zinc-blende ZnS, Zn-site vanadium by r2SCAN with HSE06 band edges (remark: less sure for a partly filled d or f shell; the host's gap may be too narrow; this method missed its lab check) => E(0/+) - E_VBM 1.93 eV, E_CBM - E(0/+) 1.45 eV
rhombohedral AlLaO3 [R-3c], Hf–vacancy complex (Hf_Al–V_O), minimum-energy configuration at every charge state by DD-r2SCAN (remark: not checked against measurements) => E(0/+) - E_VBM 5.51 eV
diamond cubic Si [Fd-3m], C–Co complex (C_Si–Co_i), minimum-energy configuration at every charge state by DFT-HSE06 (remark: the pair may not be bound) => E(0/+) - E_VBM 0.53 eV, rate of change with pressure of ET − EV for the (+1/0) level -28 meV/GPa, pressure coefficient of EC − ε(+1/0) 11 meV/GPa
N_O in amorphous In-Ga-Zn-O (In:Ga:Zn = 2:1:3), O site, pre-substitution d(O–Ga) = 1.86 Å, d(O–Zn) = 1.95 Å, d(O–Ga) = 1.95 Å by DFT-HSE06 (remark: a learned potential made the glass; not checked against measurements, and a related check on crystals missed; one site in one model) => E(-/+) - E_VBM 1.71 eV